Calculations on the point defect V(Na)⁰ in orthorhombic KNaPdS₂ (space group Cmc2₁, No. 36) (50-atom cell) with DFT (r2SCAN) yield a total spin magnetic moment of the cell of 0.991 μB and a maximum local spin moment of 0.073 μB.

With DFT (r2SCAN), we obtain for H substituting for O (2-fold site) in palmierite-type Ba3Nb2O8 (space group R-3m) (1 in 16) a total spin magnetic moment of the cell of 1 μB and a maximum local spin moment of 0.266 μB.

Calculations on the point defect V(P)⁰ in monoclinic CaH₄O₄P₂ (space group C2/c, No. 15) (44-atom cell) with rVV10 yield a total spin magnetic moment of the cell of 1 μB and a maximum local spin moment of 0.142 μB.

With vdW-DF2, we obtain for the point defect Cr(Y) in triclinic C₃N₆Y₂ (space group P-1, No. 2) (1 in 6) a total spin magnetic moment of the cell of 3 μB and a maximum local spin moment of 2.786 μB.

Calculations on the point defect Sb(Te) in hexagonal HNa₃Te (space group P6₃/mmc, No. 194) (1 in 6) with DFT (PBEsol) yield a total spin magnetic moment of the cell of 1 μB and a maximum local spin moment of 0.236 μB.

Calculations on As substituting for S (next to 1 Mo and 2 W) in a sheet of WMoS2Te2 (1 in 12) with HISS yield a total spin magnetic moment of the cell of 1 μB.

With PBEsol+D3(BJ), we obtain for the point defect Te(Ga) in hexagonal gallium(III) nitride (1 in 18) a total spin magnetic moment of the cell of 0.926 μB and a maximum local spin moment of 0.190 μB.

Calculations on the point defect V(Cd)⁰ (site 3 of 4) in rhombohedral Cd₄Mg₂Se₇Zn (space group R3m, No. 160) (42-atom cell) with AM05 (remark: doubtful: the moment doesn't fit the electron count, so bands are partly filled on this k-mesh) yield a total spin magnetic moment of the cell of 1 μB and a maximum local spin moment of 0.451 μB.

Calculations on the point defect V(H)⁰ (site 2 of 3) in monoclinic CoCNO₂H₅Cl₂ (space group C2/c, No. 15) (48-atom cell) with r2SCAN+rVV10 yield a total spin magnetic moment of the cell of 13 μB and a maximum local spin moment of 2.696 μB.

With DFT (r2SCAN), we obtain for the point defect V(Sc)⁰ (site 1 of 2) in trigonal Br₃ClH₂Sc₂ (space group P3m1, No. 156) (32-atom cell) a total spin magnetic moment of the cell of 1 μB and a maximum local spin moment of 0.380 μB.

With DFT (PBEsol), we obtain for the point defect Si(Al) (next to 1 C and 3 N) in rhombohedral Al₆C₃N₂ (space group R-3m, No. 166) (1 in 24) (remark: doubtful) a total spin magnetic moment of the cell of 0.125 μB and a maximum local spin moment of 0.003 μB.

Calculations on the point defect Se(Au)⁰ in cubic Au₃Se₄Ta (space group P-43m, No. 215) (32-atom cell) with DFT (PBEsol) yield a total spin magnetic moment of the cell of 1 μB and a maximum local spin moment of 0.231 μB.

Calculations on the point defect V(Bi)⁰ (site 3 of 4) in monoclinic Bi₄CdGa₄S (space group Cm, No. 8) (30-atom cell) with DFT (PBEsol) (remark: doubtful) yield a total spin magnetic moment of the cell of 0.207 μB and a maximum local spin moment of 0.017 μB.

With DFT (r2SCAN), we obtain for the point defect Zr(Nb) in tetragonal gallium niobate (GaNbO₄) (space group I-4, No. 82) (1 in 4) a total spin magnetic moment of the cell of 1.001 μB and a maximum local spin moment of 0.191 μB.

With DFT (PBEsol), we obtain for the point defect Ag(Al) in w-aluminum nitride (1 in 36) a total spin magnetic moment of the cell of 2 μB and a maximum local spin moment of 0.400 μB.

Calculations on Ni substituting for Si in wadsleyite (Mg2SiO4) (space group Imma) (1 in 4) with TASK yield a total spin magnetic moment of the cell of 3.993 μB and a maximum local spin moment of 2.091 μB.

Calculations on the point defect P(Te) (site 2 of 2) in hexagonal Mo₂Se₂Te₄W (space group P-6m2, No. 187) (1 in 16) with hybrid DFT (HSE06) (remark: doubtful) yield a total spin magnetic moment of the cell of 0.500 μB and a maximum local spin moment of 0.086 μB.

With PBEsol+D3, we obtain for the point defect F(O) (site 2 of 4) in monoclinic lanthanum orthophosphate (1 in 16) a total spin magnetic moment of the cell of 1 μB and a maximum local spin moment of 0.348 μB.

Calculations on the point defect As(Si) in zinc silicate-V (space group Imma, No. 74) (1 in 4) with DFT (PBEsol) (remark: doubtful: the moment doesn't fit the electron count, so bands are partly filled on this k-mesh) yield a total spin magnetic moment of the cell of 0.847 μB and a maximum local spin moment of 0.176 μB.

With DFT-LDA, we obtain for a neutral Zn vacancy (site 4 of 7) in CdZn7S6Se2 (space group P3m1) (48-atom cell) (remark: doubtful: the moment doesn't fit the electron count, so bands are partly filled on this k-mesh) a total spin magnetic moment of the cell of 0.736 μB and a maximum local spin moment of 0.119 μB.

Calculations on the point defect Hf(Nb) in monoclinic N₃NbSr₂ (space group C2/c, No. 15) (1 in 4) with DFT (PBEsol) yield a total spin magnetic moment of the cell of 0.996 μB and a maximum local spin moment of 0.256 μB.

With SCAN, we obtain for the point defect Cu(Al) (site 2 of 2) in rhombohedral aluminium carbide (1 in 16) (remark: doubtful: the moment doesn't fit the electron count, so bands are partly filled on this k-mesh) a total spin magnetic moment of the cell of 0.776 μB and a maximum local spin moment of 0.163 μB.

Calculations on the point defect Ta(U) in cubic Ba₂MnO₆U (space group Fm-3m, No. 225) (1 in 4) with DFT (PBEsol) yield a total spin magnetic moment of the cell of 19 μB and a maximum local spin moment of 3.811 μB.

Calculations on Re substituting for Al (4-fold site) in theta-Al2O3 (space group C2/m) (4.17% Re) with DFT (PBEsol) yield a total spin magnetic moment of the cell of 2 μB and a maximum local spin moment of 1.025 μB.